r2SCAN gives Mn5 O18 Ti4 in P-1, #2 a computed band gap of 1.69 eV.
phonons at Γ and the response to a field (r2SCAN) gives Th3As4 in I-43d (temperature: 600, bands: hse06, carriers: holes, doping: 19) a static permittivity entered in the AMSET transport calculation of 34.0 and an effective polar phonon frequency in energy units of 24 meV.
r2SCAN gives Al4 Ba1 O8 Pb1 in Ama2, #40 an atomic volume of 14.7 Å^3/atom.
HSE06 with spin-orbit coupling where it matters, over all directions gives S3 Ti1 in P21/m, #11 an average electron effective mass of 0.80 mₑ.
r2SCAN predicts that La1 O19 Pa7 in P-6c2, #188 has a magnetization M of 0.00 μB per atom.
r2SCAN+rVV10 gives ordered Sr0.5Ca1.5AlGeO6 in Pm, #6 an unscreened plasma frequency along a of 2.20 eV, a ħω_p,b of 2.27 eV, a plasma frequency for light polarized along c of 2.20 eV and a maximum directional plasma frequency ω_p,max of 2.27 eV.
r2SCAN+U predicts that Ba1 Cu1 O4 in P-1, #2 has a G of 17 GPa and a Young's modulus of elasticity of 46 GPa.
HSE06+D3 gives chalcopyrite ZnGeSb2 in I-42d, #122 an atomic volume of 27.3 Å^3/atom.